Task: estimate the PBEsol result for GaSnY2 in P21/m.
Answer: K_0 74 GPa

Task: estimate the r2SCAN result for HPt10Sr2 in Cmm2.
Answer: K_0 170 GPa